Task: estimate the BEEF-vdW on rev-vdW-DF2 geometries result for an ordered monolayer of the phosphonic acid C7H9O3P (R-PO(OH)2 → RPO3H* + ½ H2, R = benzyl) on bare W(110) (3.54 molecules per nm², 1 per cell) (remark: not checked against measurements).
Answer: energy of reaction per attached molecule starting from the unfunctionalised substrate and the gas (negative if downhill) -2.41 eV and work function of the unfunctionalized surface 5.05 eV

Q: What does BEEF-vdW on rev-vdW-DF2 geometries give for an ordered monolayer of the carboxylic acid C9H18O2 (R-COOH → RCOO* + ½ H2, R = octyl) on clean rhenium (0001) surface (molecular coverage 3.81 nm⁻², 1 per periodic cell) (remark: not checked against measurements)?
A: The energy of reaction per attached molecule starting from the unfunctionalised substrate and the gas (negative if downhill) is -1.63 eV and the work function of the unfunctionalized surface is 5.24 eV.

Task: estimate the BEEF-vdW on rev-vdW-DF2 geometries result for an ordered monolayer of the carboxylic acid C12H24O2 (R-COOH → RCOO* + ½ H2, R = undecyl) on clean aluminum (111) surface (molecular coverage 4.84 nm⁻², 1 per periodic cell) (remark: not checked against measurements; a thicker slab binds a little more weakly).
Answer: energy of reaction per attached molecule starting from the unfunctionalised substrate and the gas (negative if downhill) -2.28 eV

Q: What does rev-vdW-DF2 give for an ordered monolayer of the thiol C6H6S (R-SH → RS* + H*, R = phenyl, H* on a surface anion) on bare (10-10) surface of GaN (molecular coverage 3.04 nm⁻², 1 per periodic cell) (remark: not checked against measurements)?
A: The energy of reaction per attached molecule starting from the unfunctionalised substrate and the gas (negative if downhill) is -3.01 eV and the ΔE_rxn per unit area (vs uncoated surface + gas, negative if exothermic) is -9.1 eV/nm².

Q: What does optB88-vdW on rev-vdW-DF2 geometries give for an ordered monolayer of the sulfonic acid C8H18O3S (R-SO3H → RSO3* + ½ H2, R = octyl) on bare Ag(111) (3.97 molecules per nm², 2 per cell) (remark: not checked against measurements)?
A: The energy of reaction per attached molecule starting from the unfunctionalised substrate and the gas (negative if downhill) is -1.79 eV.

Task: estimate the rev-vdW-DF2 result for an ordered monolayer of the amine C6H7N (R-NH2 → RNH2*, R = phenyl) on clean ruthenium (10-10) surface (molecular coverage 3.49 nm⁻², 2 per periodic cell) (remark: not checked against measurements; a ring has leant over, and binds through its carbons).
Answer: energy of reaction per attached molecule starting from the unfunctionalised substrate and the gas (negative if downhill) -1.70 eV and ΔE_rxn per unit area (vs uncoated surface + gas, negative if exothermic) -5.9 eV/nm²

Task: estimate the BEEF-vdW on rev-vdW-DF2 geometries result for an ordered monolayer of the alkyne C14H26 (R-C≡CH → RCC* + ½ H2, R = dodecyl) on clean nickel (111) surface (molecular coverage 5.5 nm⁻², 2 per periodic cell) (remark: not checked against measurements).
Answer: energy of reaction per attached molecule starting from the unfunctionalised substrate and the gas (negative if downhill) -1.86 eV and work function of the unfunctionalized surface 5.28 eV

Q: What does BEEF-vdW on rev-vdW-DF2 geometries give for an ordered monolayer of the phosphonic acid C11H26NO3P (R-PO(OH)2 → RPO3H* + ½ H2, R = 11-aminoundecyl) on clean copper (100) surface (molecular coverage 3.94 nm⁻², 1 per periodic cell) (remark: not checked against measurements)?
A: The energy of reaction per attached molecule starting from the unfunctionalised substrate and the gas (negative if downhill) is -1.93 eV and the work function of the unfunctionalized surface is 4.77 eV.

Task: estimate the rev-vdW-DF2 result for an ordered monolayer of the alcohol C12H26O (R-OH → RO* + ½ H2, R = dodecyl) on bare (110) surface of RuAl (molecular coverage 3.19 nm⁻², 2 per periodic cell) (remark: not checked against measurements; r2SCAN+rVV10's magnetism here may be an artefact).
Answer: energy of reaction per attached molecule starting from the unfunctionalised substrate and the gas (negative if downhill) -1.94 eV, ΔE_rxn per unit area (vs uncoated surface + gas, negative if exothermic) -6.2 eV/nm² and work function of the unfunctionalized surface 4.95 eV

Task: estimate the BEEF-vdW on rev-vdW-DF2 geometries result for an ordered monolayer of the phosphonic acid C11H23O3P (R-PO(OH)2 → RPO3H* + H*, R = undec-10-enyl, H* on a surface anion) on bare wurtzite ZnO(10-10) (3.98 molecules per nm², 2 per cell) (remark: not checked against measurements; a proton has passed between the heads, so the equation gives their average form).
Answer: energy of reaction per attached molecule starting from the unfunctionalised substrate and the gas (negative if downhill) -3.12 eV

Q: What does r2SCAN+rVV10 on rev-vdW-DF2 geometries give for an ordered monolayer of the phosphonic acid C11H25O4P (R-PO(OH)2 → RPO3H* + ½ H2, R = 11-hydroxyundecyl) on clean iridium (111) surface (molecular coverage 5.24 nm⁻², 1 per periodic cell) (remark: not checked against measurements; a thicker slab probably binds a little more strongly)?
A: The energy of reaction per attached molecule starting from the unfunctionalised substrate and the gas (negative if downhill) is -2.39 eV.

Q: What does optB88-vdW on rev-vdW-DF2 geometries give for an ordered monolayer of the alcohol C10H5F17O (R-OH → RO* + ½ H2, R = 1H,1H,2H,2H-perfluorodecyl) on bare TiN(100) (2.8 molecules per nm², 1 per cell) (remark: not checked against measurements)?
A: The energy of reaction per attached molecule starting from the unfunctionalised substrate and the gas (negative if downhill) is -2.44 eV.

Task: estimate the r2SCAN+rVV10 on rev-vdW-DF2 geometries result for an ordered monolayer of the phosphonic acid C6H2F5O3P (R-PO(OH)2 → RPO3H* + ½ H2, R = pentafluorophenyl) on bare (110) surface of NiAl (molecular coverage 2.89 nm⁻², 1 per periodic cell) (remark: not checked against measurements).
Answer: energy of reaction per attached molecule starting from the unfunctionalised substrate and the gas (negative if downhill) -2.57 eV and work function of the unfunctionalized surface 4.88 eV

Task: estimate the optB88-vdW on rev-vdW-DF2 geometries result for an ordered monolayer of the carboxylic acid C7H5F9O2 (R-COOH → RCOO* + H*, R = 1H,1H,2H,2H-perfluorohexyl, H* on a surface anion) on clean monoclinic HfO2(001) (molecular coverage 2.53 nm⁻², 2 per periodic cell) (remark: not checked against measurements; the surface may rebuild to a lower form; includes a rearrangement of the surface).
Answer: energy of reaction per attached molecule starting from the unfunctionalised substrate and the gas (negative if downhill) -3.44 eV

Q: What does optB88-vdW on rev-vdW-DF2 geometries give for an ordered monolayer of the phosphonic acid C6H7O3P (R-PO(OH)2 → RPO3H* + H*, R = phenyl, H* on a surface anion) on bare MgO(100) (3.79 molecules per nm², 2 per cell) (remark: not checked against measurements; protons moved, so the layer isn't quite the equation's product; the molecules pull a cation off the surface, and may etch it)?
A: The energy of reaction per attached molecule starting from the unfunctionalised substrate and the gas (negative if downhill) is -3.13 eV.

Task: estimate the BEEF-vdW on rev-vdW-DF2 geometries result for an ordered monolayer of the carboxylic acid C7H6O2 (R-COOH → RCOO* + H*, R = phenyl, H* on a surface anion) on bare rutile SnO2(110) (4.66 molecules per nm², 2 per cell) (remark: not checked against measurements; sensitive to the slab's thickness).
Answer: energy of reaction per attached molecule starting from the unfunctionalised substrate and the gas (negative if downhill) -1.74 eV

Q: What does BEEF-vdW on rev-vdW-DF2 geometries give for an ordered monolayer of the phosphonic acid C11H25O4P (R-PO(OH)2 → RPO3H* + H*, R = 11-hydroxyundecyl, H* on a surface anion) on unpassivated (110) face of rutile-structured TiO2 (molecular coverage 5.23 nm⁻², 2 per periodic cell) (remark: not checked against measurements; sensitive to the slab's thickness; not every molecule is bonded to the surface; protons moved, so the layer isn't quite the equation's product)?
A: The energy of reaction per attached molecule starting from the unfunctionalised substrate and the gas (negative if downhill) is -2.11 eV.

Task: estimate the rev-vdW-DF2 result for an ordered monolayer of the sulfonic acid C6H6O3S (R-SO3H → RSO3* + ½ H2, R = phenyl) on clean cobalt (0001) surface (molecular coverage 3.81 nm⁻², 2 per periodic cell) (remark: not checked against measurements).
Answer: energy of reaction per attached molecule starting from the unfunctionalised substrate and the gas (negative if downhill) -1.63 eV, ΔE_rxn per unit area (vs uncoated surface + gas, negative if exothermic) -6.2 eV/nm² and work function of the unfunctionalized surface 5.23 eV

Task: estimate the rev-vdW-DF2 result for an ordered monolayer of the alkene C12H7F17 (Si-H* + R-CH=CH2 → Si-CH2CH2R*, R = 1H,1H,2H,2H-perfluorodecyl) on Si(110), with one H on each top Si atom (3.19 molecules per nm², 2 per cell) (remark: not checked against measurements).
Answer: energy of reaction per attached molecule starting from the unfunctionalised substrate and the gas (negative if downhill) -2.06 eV and ΔE_rxn per unit area (vs uncoated surface + gas, negative if exothermic) -6.6 eV/nm²

Q: What does r2SCAN+rVV10 on rev-vdW-DF2 geometries give for an ordered monolayer of the sulfonic acid C6H6O3S (R-SO3H → RSO3* + ½ H2, R = phenyl) on clean platinum (111) surface (molecular coverage 4.28 nm⁻², 2 per periodic cell) (remark: not checked against measurements; includes a rearrangement of the surface)?
A: The energy of reaction per attached molecule starting from the unfunctionalised substrate and the gas (negative if downhill) is -1.02 eV.

Q: What does optB88-vdW on rev-vdW-DF2 geometries give for an ordered monolayer of the phosphonic acid C6H2F5O3P (R-PO(OH)2 → RPO3H* + ½ H2, R = pentafluorophenyl) on clean rhodium (111) surface (molecular coverage 4.02 nm⁻², 2 per periodic cell) (remark: not checked against measurements)?
A: The energy of reaction per attached molecule starting from the unfunctionalised substrate and the gas (negative if downhill) is -2.27 eV.

Q: What does BEEF-vdW on rev-vdW-DF2 geometries give for an ordered monolayer of the sulfonic acid C10H5F17O3S (R-SO3H → RSO3* + H*, R = 1H,1H,2H,2H-perfluorodecyl, H* on a surface anion) on unpassivated (110) face of rutile-structured GeO2 (molecular coverage 2.8 nm⁻², 1 per periodic cell) (remark: not checked against measurements; sensitive to the slab's thickness)?
A: The energy of reaction per attached molecule starting from the unfunctionalised substrate and the gas (negative if downhill) is -2.67 eV.

Q: What does r2SCAN+rVV10 on rev-vdW-DF2 geometries give for an ordered monolayer of the carboxylic acid C7H6O2 (R-COOH → RCOO* + H*, R = phenyl, H* on a surface anion) on adsorbate-free β-phase Ga2O3(010) (molecular coverage 4.37 nm⁻², 3 per periodic cell) (remark: not checked against measurements; the uncoated surface has a lower, rebuilt form)?
A: The energy of reaction per attached molecule starting from the unfunctionalised substrate and the gas (negative if downhill) is -3.01 eV.

Task: estimate the rev-vdW-DF2 result for an ordered monolayer of the phosphonic acid C12H24F3O3P (R-PO(OH)2 → RPO3H* + H*, R = 12,12,12-trifluorododecyl, H* on a surface anion) on bare (10-10) surface of AlN (molecular coverage 3.24 nm⁻², 1 per periodic cell) (remark: not checked against measurements; protons moved, so the layer isn't quite the equation's product).
Answer: energy of reaction per attached molecule starting from the unfunctionalised substrate and the gas (negative if downhill) -7.45 eV and ΔE_rxn per unit area (vs uncoated surface + gas, negative if exothermic) -24.1 eV/nm²

Task: estimate the BEEF-vdW on rev-vdW-DF2 geometries result for an ordered monolayer of the carboxylic acid C12H24O3 (R-COOH → RCOO* + H*, R = 11-hydroxyundecyl, H* on a surface anion) on clean monoclinic ZrO2(-111) (molecular coverage 4.51 nm⁻², 2 per periodic cell) (remark: not checked against measurements).
Answer: energy of reaction per attached molecule starting from the unfunctionalised substrate and the gas (negative if downhill) -2.17 eV

Q: What does optB88-vdW on rev-vdW-DF2 geometries give for an ordered monolayer of the carboxylic acid C7H5F9O2 (R-COOH → RCOO* + H*, R = 1H,1H,2H,2H-perfluorohexyl, H* on a surface anion) on adsorbate-free α-Al2O3(0001) (molecular coverage 2.04 nm⁻², 2 per periodic cell) (remark: not checked against measurements; includes a rearrangement of the surface; a surface atom has sunk, which raises the work function, and another form may be as low)?
A: The energy of reaction per attached molecule starting from the unfunctionalised substrate and the gas (negative if downhill) is -3.27 eV.

Task: estimate the rev-vdW-DF2 result for an ordered monolayer of the alkene C8H3F5 (Ge-H* + R-CH=CH2 → Ge-CH2CH2R*, R = pentafluorophenyl) on Ge(100)-(2×1):H with one H per dimer Ge (molecular coverage 3.13 nm⁻², 2 per periodic cell) (remark: not checked against measurements).
Answer: energy of reaction per attached molecule starting from the unfunctionalised substrate and the gas (negative if downhill) -1.59 eV and ΔE_rxn per unit area (vs uncoated surface + gas, negative if exothermic) -5.0 eV/nm²

Q: What does rev-vdW-DF2 give for an ordered monolayer of the thiol C8H18S (R-SH → RS* + ½ H2, R = octyl) on bare (100) surface of ZrN (molecular coverage 3.82 nm⁻², 2 per periodic cell) (remark: not checked against measurements)?
A: The energy of reaction per attached molecule starting from the unfunctionalised substrate and the gas (negative if downhill) is -2.50 eV, the ΔE_rxn per unit area (vs uncoated surface + gas, negative if exothermic) is -9.6 eV/nm² and the work function of the unfunctionalized surface is 2.73 eV.

Task: estimate the rev-vdW-DF2 result for an ordered monolayer of the thiol C12H10S (R-SH → RS* + ½ H2, R = biphenyl-4-yl) on clean tantalum (110) surface (molecular coverage 4.35 nm⁻², 2 per periodic cell) (remark: not checked against measurements).
Answer: energy of reaction per attached molecule starting from the unfunctionalised substrate and the gas (negative if downhill) -3.38 eV, ΔE_rxn per unit area (vs uncoated surface + gas, negative if exothermic) -14.7 eV/nm² and work function of the unfunctionalized surface 4.98 eV

Q: What does optB88-vdW on rev-vdW-DF2 geometries give for an ordered monolayer of the sulfonic acid C4H10O3S (R-SO3H → RSO3* + H*, R = butyl, H* on a surface anion) on bare hexagonal La2O3(0001) (3.74 molecules per nm², 2 per cell) (remark: not checked against measurements; includes a rearrangement of the surface)?
A: The energy of reaction per attached molecule starting from the unfunctionalised substrate and the gas (negative if downhill) is -3.08 eV.

Q: What does BEEF-vdW on rev-vdW-DF2 geometries give for an ordered monolayer of the thiol C12H26S (R-SH → RS* + H*, R = dodecyl, H* on a surface anion) on bare tetragonal SrTiO3(001), TiO2-ended (molecular coverage 4.95 nm⁻², 3 per periodic cell) (remark: not checked against measurements; protons moved, so the layer isn't quite the equation's product)?
A: The energy of reaction per attached molecule starting from the unfunctionalised substrate and the gas (negative if downhill) is -1.44 eV.

Q: What does rev-vdW-DF2 give for an ordered monolayer of the phosphonic acid C8H19O3P (R-PO(OH)2 → RPO3H* + ½ H2, R = octyl) on clean titanium (0001) surface (molecular coverage 3.85 nm⁻², 2 per periodic cell) (remark: not checked against measurements; r2SCAN+rVV10's magnetism here may be an artefact; a packing with broken molecules is lower, so the layer may not last; without spin, though the layer may be magnetic)?
A: The energy of reaction per attached molecule starting from the unfunctionalised substrate and the gas (negative if downhill) is -4.38 eV and the ΔE_rxn per unit area (vs uncoated surface + gas, negative if exothermic) is -16.9 eV/nm².